First-principles data

We ran rev-vdW-DF2 on the Si-terminated hexagonal MoSi₂(101̄1) surface with one Si atom 0.6 Å below it replaced by Pd (remark: this method missed its lab check on pure metals) and found that its Pd_Si defect formation energy with chemical potentials from solid Pd and solid Si is 0.39 eV and its ΔE_seg (this site minus the equivalent site at 4.5 Å depth) is -0.92 eV.
When the Ti₅Si₃(0001) slab with one Sb atom substituted at the Si site 5.1 Å below its Si/Ti-terminated surface is calculated with BEEF-vdW on rescaled rev-vdW-DF2 geometries (remark: the same calculation in rev-vdW-DF2 missed its lab check on pure metals), the energy change on replacing one silicon atom with antimony drawn from gaseous SbH₃ less 3/2 H₂, the removed atom going to solid silicon is -0.20 eV.
We ran RPBE on rescaled rev-vdW-DF2 geometries on Mo in place of one Si atom in the top plane of the Si/Ti-terminated C54-TiSi2(131) surface (axes a < b < c) (remark: the same calculation in rev-vdW-DF2 missed its lab check on pure metals) and found that its Mo_Si defect formation energy with chemical potentials from solid Mo and solid Si is 1.62 eV and its ΔE_seg (this site minus the equivalent site at 4.6 Å depth) is -0.02 eV.
We ran r2SCAN on Mg-for-Ir substitution in amorphous Ir₄₅Ta₅₅ (arithmetic mean over sites) (remark: not checked against measurements; a learned potential made the glass; only 2 sites gave a value) and found that its substitution energy relative to bulk Mg and bulk Ir is 1.31 eV.
We ran r²SCAN+rVV10 on rescaled rev-vdW-DF2 geometries on substitutional Nb at the Ir site 3.5 Å below the Si-terminated IrSi(011) surface (axes chosen so that b < a < c) (remark: the same calculation in rev-vdW-DF2 missed its lab check on pure metals) and found that its Nb_Ir defect formation energy with chemical potentials from solid Nb and solid Ir is 0.75 eV.
We ran r²SCAN+rVV10 on rescaled rev-vdW-DF2 geometries on one rhodium atom incorporated in delta-phase Ni₂Si at the silicon lattice site 3.1 Å below the (100) surface terminated by nickel (axes chosen so that b < a < c) (remark: the same calculation in rev-vdW-DF2 missed its lab check on pure metals; the clean slab may be magnetic; a whole plane shifted sideways, so it may depend on the slab's size) and found that its Rh_Si defect formation energy with chemical potentials from solid Rh and solid Si is 2.68 eV.